Calculated properties

## Ti on Hf's site in a stack of amorphous HfO2 between TiN(001) electrodes with 5.2 more O per nm², 9.6 Å from the electrode's outer plane at interface 2, in the amorphous HfO2, at a site bonded to 7 O, 8.6×10¹³ per cm²
HSE06 results
remark: one site in one model; a hybrid's energy for a metal is a doubtful reference; not checked against measurements
formation energy at the electrode's Fermi level (against hcp Ti and hcp Hf): 1.52 eV